Calculated properties

Within r2SCAN+rVV10, an orthorhombic (Pca2_1) HfO2(111) ferroelectric capacitor with Ru(0001) electrodes at zero bias (6 cation planes thick, hcp Ru strained to fit the film, abrupt single-domain model, polarization counted from cubic fluorite, with 1/2 O added for each outermost cation at its top interface) (remark: not checked against measurements) is found to have a Φ_Bn(P↑) − Φ_Bn(P↓), averaged over both interfaces of 0.00 eV, an energy asymmetry between the polar states, E(P_up) − E(P_down) of -0.53 J m-2 and a top electrode (TE) bias at which neither polarisation direction is energetically favoured (first-order approximation) of 0.78 V.

Within harmonic transition-state theory on RPBE//rev-vdW-DF2, the reaction Rh(MeCp)(chd)* → Rh(cyclo[CH2CHCHCHCHCH])(MeCp)* + H* on Rh(111) (chd: 1,3-cyclohexadiene) (remark: an adsorbate's ring lies on the surface, and has nearly left its metal) is found to have a log10 of the reverse rate constant in s⁻¹ at 300 °C, per site at unit coverages of 1.0.

Within r2SCAN with semicore states, an O atom (bonded to 2 In and 2 Ga at 1.87 to 2.21 Å) in amorphous multicomponent oxide with In, Ga and Zn cations in a mole ratio of 1:4:1 (defect-free, melt-quenched sample 7) (remark: such values missed their lab check; a learned potential made the glass) is found to have a ¹⁷O quadrupole coupling C_Q (eQV_zz/h) of -2.88 MHz.

Within HSE06, a silver–indium defect pair (AgZn–InZn) in zinc oxide (ZnO) (charge +1, spin 1/2, about C1 symmetry, nucleus: Ag with 4 O at 2.06 to 2.38 Å, part of the defect and with the most spin) (remark: transition-metal guests' couplings missed their lab check; the orbital term is left out, and may be large) is found to have a Fermi contact term a for ¹⁰⁷Ag of 53.9 MHz and an anisotropic ¹⁰⁷Ag hyperfine constant b (A_∥ = a + 2b) of 26.2 MHz.

Tc on Ti's site in rutile TiO2 (space group P42/mnm) (charge +1, spin 1, about C2 symmetry, nucleus: Ti with 6 O at 1.91 to 2.07 Å, 3.63 Å from the atom with the most spin, mean of 2 alike) was studied in PBEsol on HSE06 geometries (remark: hardly checked against measurements for such a metal), where its ⁴⁷Ti isotropic hyperfine coupling constant equals -2.03 MHz and its A_dip(⁴⁷Ti) (A∥ = A_iso + 2A_dip) equals -0.34 MHz.

Within optB86b-vdW on r2SCAN geometries, a sodium dopant on a silicon site (NaSi) in trimolybdenum silicide (Mo3Si) (space group Pm-3n, #223) (remark: not checked against measurements) is found to have a heat of solution of sodium (references: bulk Na and bulk Si) of 4.59 eV.

Within HSE06, the Cl_O defect in a-Ga-Zn-O (Ga/Zn = 1/5) (on a fourfold-coordinated O site with Zn neighbors at 1.82, 2.05, 2.12 and 2.18 Å in the defect-free host) (remark: a learned potential made the glass; not checked against measurements; one site in one model; includes a lasting rearrangement of the glass) is found to have a reaction energy ΔE for V_O (charge 0) + ½Cl2 → filled site (charge +1) with E_F at the conduction band minimum (negative if favourable) of -2.76 eV and a reaction energy ΔE for V_O (charge +2) + ½Cl2 → filled site (charge +1) with E_F at the conduction band minimum (negative if favourable) of -3.27 eV.

Within r2SCAN, an In atom (bonded to 5 O; 3.10 Å from the defect) at interstitial H (charge -1; as a hydroxyl; nearest metals Ga at 2.5 Å, In at 2.7 Å, In at 2.8 Å, In at 3.0 Å and In at 3.1 Å) in amorphous oxide of In and Ga in the atomic ratio 2:1 (remark: such values missed their lab check, which had only other elements; a learned potential made the glass; it may ionize in a larger cell; metals trap two of the electrons, and in HSE06 such forms are almost never as stable as charge +1; includes a lasting rearrangement of the glass) is found to have a QCC C_Q for In-115 of -165 MHz and an EFG tensor asymmetry of 0.28.